First-principles data

(001)-oriented polar orthorhombic Hf$_{0.5}$Zr$_{0.5}$O$_{2}$ (space group Pca2_1) between short-circuited (110)-oriented molybdenum electrodes (8 cation planes thick, ordered alloy, bcc Mo strained to fit the film, abrupt single-domain model, polarization counted from cubic fluorite, with Ti in place of all the outermost cations at its top interface, polarized toward the top interface) was studied in PBEsol with a finer k-mesh on r2SCAN+rVV10 geometries (remark: the same calculation in HSE06 missed its lab check), where its electron injection barrier at the electrode to which the polarization points equals 1.90 eV.
Within PBEsol on r2SCAN+rVV10 geometries, a short-circuited capacitor of (100)-oriented tetragonal Hf$_{0.5}$Zr$_{0.5}$O$_{2}$ (space group P42/nmc) with (001)-oriented nickel electrodes (8 cation planes thick, ordered alloy, clamped to the polar phase's lattice, pseudocubic indices, fourfold axis in the plane along the polar phase's long axis, fcc Ni strained to fit the film, abrupt single-domain model) (remark: the same calculation in HSE06 missed its lab check) is found to have a Schottky barrier for electrons, averaged over the two electrodes of 1.05 eV and a (Φ$_{p}$,top + Φ$_{p}$,bottom)/2 of 3.21 eV.
(001)-oriented polar orthorhombic HfO$_{2}$ (space group Pca2_1) between short-circuited (110)-oriented molybdenum electrodes (8 cation planes thick, bcc Mo strained to fit the film, abrupt single-domain model, polarization counted from cubic fluorite, with 1/2 O removed and 1/2 N added for each outermost cation at its top interface, polarized away from the top interface) was studied in r2SCAN+rVV10 (remark: the same calculation in HSE06 missed its lab check), where its electron SBH at the interface on the tail side of the polarization vector equals 2.09 eV, its electron injection barrier at the electrode to which the polarization points equals 2.36 eV, its Φ$_{p}$ (P pointing away from the interface) equals 2.88 eV and its Φ$_{p}$ (P pointing toward the interface) equals 2.61 eV.
Within spin-polarized r2SCAN+rVV10 on geometries relaxed without spin, a wurtzite GaN (0001) film sandwiched between short-circuited LaO-terminated LaNiO$_{3}$(001) electrodes (8 cation planes thick, cubic perovskite LaNiO3 strained to fit the film, single domain) (remark: the same calculation in HSE06 missed its lab check; an electrode reconstructed; an interface reacted; in GaN, electron barriers came out too high and hole barriers too low) is found to have an electron SBH at the interface on the tail side of the polarization vector of 1.47 eV, an electron injection barrier at the electrode to which the polarization points of 0.52 eV, a Φ$_{p}$ (P pointing away from the interface) of 0.87 eV and a Φ$_{p}$ (P pointing toward the interface) of 1.81 eV.
Within LDA on r2SCAN+rVV10 geometries, a shorted metal-ferroelectric-metal structure of Pca2_1 ZrO$_{2}$(001) with Ti-terminated TiN(111) as top and bottom electrodes (8 cation planes thick, rock-salt TiN strained to fit the film, abrupt single-domain model, polarization counted from cubic fluorite, with 1/2 H added for each outermost cation at its top interface, polarized toward the top interface) (remark: the same calculation in HSE06 missed its lab check) is found to have an electron SBH at the interface on the tail side of the polarization vector of 0.75 eV, an electron injection barrier at the electrode to which the polarization points of 0.50 eV, a Φ$_{p}$ (P pointing away from the interface) of 3.06 eV and a Φ$_{p}$ (P pointing toward the interface) of 3.32 eV.
Within RPBE on r2SCAN+rVV10 geometries, a shorted capacitor of wurtzite Al0.67Sc0.33N (0001) on Pt(111) and under Hf-ended HfN(111) (8 cation planes thick, ordered alloy with zigzag chains of the rarer cation, fcc Pt and rock-salt HfN strained to fit the film, abrupt single-domain model, polarized toward the top interface) (remark: the same calculation in HSE06 missed its lab check; a band edge may be pinned at the Fermi level) is found to have an electron SBH at the interface on the tail side of the polarization vector of 1.45 eV, an electron injection barrier at the electrode to which the polarization points of 0.25 eV, a Φ$_{p}$ (P pointing away from the interface) of 1.18 eV and a Φ$_{p}$ (P pointing toward the interface) of 2.38 eV.
a shorted capacitor of polar (Pca21) HfO2 (111) between Ru(0001) electrodes (6 cation planes thick, hcp Ru strained to fit the film, abrupt single-domain model, polarization counted from cubic fluorite, with 1/2 F added for each outermost cation at its top interface, polarized away from the top interface) was studied in PBEsol with a finer k-mesh on r2SCAN+rVV10 geometries (remark: the same calculation in HSE06 missed its lab check), where its electron SBH at the interface on the tail side of the polarization vector equals 2.27 eV, its electron injection barrier at the electrode to which the polarization points equals 2.05 eV, its Φ$_{p}$ (P pointing away from the interface) equals 2.08 eV and its Φ$_{p}$ (P pointing toward the interface) equals 2.31 eV.
Within PBEsol with a finer k-mesh on r2SCAN+rVV10 geometries, a shorted metal-ferroelectric-metal structure of Pca2_1 HfO$_{2}$(001) with Ti-terminated TiN(111) as top and bottom electrodes (8 cation planes thick, rock-salt TiN strained to fit the film, abrupt single-domain model, polarization counted from cubic fluorite, with 1/2 O removed for each outermost cation at its top interface, polarized toward the top interface) (remark: the same calculation in HSE06 missed its lab check; electrons in the film probably pin an interface's barrier) is found to have an electron SBH at the interface on the tail side of the polarization vector of 0.84 eV, an electron injection barrier at the electrode to which the polarization points of 0.35 eV, a Φ$_{p}$ (P pointing away from the interface) of 3.50 eV and a Φ$_{p}$ (P pointing toward the interface) of 3.99 eV.
Within r2SCAN+rVV10, a shorted capacitor of monoclinic (P21/c) HfO2 (001) between Ir(110) electrodes (8 cation planes thick, clamped to the polar phase's lattice, twofold axis a along the polar phase's long axis, fcc Ir strained to fit the film, abrupt single-domain model) (remark: the same calculation in HSE06 missed its lab check) is found to have a Schottky barrier for electrons, averaged over the two electrodes of 2.15 eV and a (Φ$_{p}$,top + Φ$_{p}$,bottom)/2 of 2.50 eV.
a shorted capacitor of wurtzite AlN (0001) between Ru(0001) electrodes (8 cation planes thick, hcp Ru strained to fit the film, abrupt single-domain model, with 2/3 N added for each outermost cation at its top interface, polarized away from the top interface) was studied in PBEsol with a finer k-mesh on r2SCAN+rVV10 geometries (remark: the same calculation in HSE06 missed its lab check), where its electron SBH at the interface on the tail side of the polarization vector equals 1.38 eV, its electron injection barrier at the electrode to which the polarization points equals 2.63 eV, its Φ$_{p}$ (P pointing away from the interface) equals 2.87 eV and its Φ$_{p}$ (P pointing toward the interface) equals 1.61 eV.
a short-circuited TiN(111)/Al$_{0.67}$Sc$_{0.33}$N(0001)/TiN(111) capacitor with a wurtzite film and Ti-terminated electrodes (8 cation planes thick, ordered alloy with zigzag chains of the rarer cation, rock-salt TiN strained to fit the film, single domain, with In in place of all the outermost cations at its top interface, polarized away from the top interface) was studied in PBEsol with a finer k-mesh on r2SCAN+rVV10 geometries (remark: the same calculation in HSE06 missed its lab check; the electrode is strained by up to 5.6%; an interface reacted), where its electron SBH at the interface on the tail side of the polarization vector equals 1.56 eV, its electron injection barrier at the electrode to which the polarization points equals 1.36 eV, its Φ$_{p}$ (P pointing away from the interface) equals 1.14 eV and its Φ$_{p}$ (P pointing toward the interface) equals 1.34 eV.
a shorted capacitor of wurtzite Al0.67Sc0.33N (0001) on Pt(111) and under Pd(111) (8 cation planes thick, ordered alloy with zigzag chains of the rarer cation, fcc Pt and fcc Pd strained to fit the film, abrupt single-domain model, polarized toward the top interface) was studied in spin-polarized r2SCAN+rVV10 on geometries relaxed without spin (remark: the same calculation in HSE06 missed its lab check), where its electron SBH at the interface on the tail side of the polarization vector equals 1.82 eV, its electron injection barrier at the electrode to which the polarization points equals 1.78 eV, its Φ$_{p}$ (P pointing away from the interface) equals 1.45 eV and its Φ$_{p}$ (P pointing toward the interface) equals 1.49 eV.
Within PBEsol with a finer k-mesh on r2SCAN+rVV10 geometries, a shorted capacitor of tetragonal (P4mm) PbTiO3 (001) between Pt(001) electrodes (17 cation planes thick, ending in PbO, fcc Pt strained to fit the film, abrupt single-domain model, with Ba in place of all the outermost cations at its top interface, polarized toward the top interface) (remark: the same calculation in HSE06 missed its lab check; carriers spilled into the film in r2SCAN+rVV10, so barriers and fields reflect a pinned band edge, not the interface) is found to have an electron SBH at the interface on the tail side of the polarization vector of 1.02 eV, an electron injection barrier at the electrode to which the polarization points of -0.08 eV, a Φ$_{p}$ (P pointing away from the interface) of 0.62 eV and a Φ$_{p}$ (P pointing toward the interface) of 1.72 eV.
Within RPBE on r2SCAN+rVV10 geometries, a shorted metal-ferroelectric-metal structure of Pca2_1 Hf$_{0.5}$Zr$_{0.5}$O$_{2}$(001) with O-terminated RuO$_{2}$(100) as top and bottom electrodes (8 cation planes thick, ordered alloy, rutile RuO2 strained to fit the film, abrupt single-domain model, polarization counted from cubic fluorite, with 1/2 O added and 1/2 H added for each outermost cation at its top interface, polarized toward the top interface) (remark: the same calculation in HSE06 missed its lab check; sensitive to spin) is found to have an electron SBH at the interface on the tail side of the polarization vector of 3.34 eV, an electron injection barrier at the electrode to which the polarization points of 3.49 eV, a Φ$_{p}$ (P pointing away from the interface) of 0.87 eV and a Φ$_{p}$ (P pointing toward the interface) of 0.72 eV.
a shorted capacitor of polar (Pca21) Hf0.5Zr0.5O2 (001) between O-ended IrO2(100) electrodes (8 cation planes thick, ordered alloy, rutile IrO2 strained to fit the film, abrupt single-domain model, polarization counted from cubic fluorite, with 1/2 N added for each outermost cation at its top interface, polarized toward the top interface) was studied in r2SCAN+rVV10 (remark: the same calculation in HSE06 missed its lab check), where its electron SBH at the interface on the tail side of the polarization vector equals 3.55 eV, its electron injection barrier at the electrode to which the polarization points equals 2.73 eV, its Φ$_{p}$ (P pointing away from the interface) equals 1.01 eV and its Φ$_{p}$ (P pointing toward the interface) equals 1.83 eV.
(001)-oriented polar orthorhombic Hf$_{0.5}$Zr$_{0.5}$O$_{2}$ (space group Pca2_1) between short-circuited (110)-oriented tungsten electrodes (8 cation planes thick, ordered alloy, bcc W strained to fit the film, abrupt single-domain model, polarization counted from cubic fluorite, with Hf in place of all the outermost cations at its top interface, polarized toward the top interface) was studied in TASK on r2SCAN+rVV10 geometries (remark: the same calculation in HSE06 missed its lab check), where its electron SBH at the interface on the tail side of the polarization vector equals 1.86 eV, its electron injection barrier at the electrode to which the polarization points equals 2.34 eV, its Φ$_{p}$ (P pointing away from the interface) equals 3.49 eV and its Φ$_{p}$ (P pointing toward the interface) equals 3.01 eV.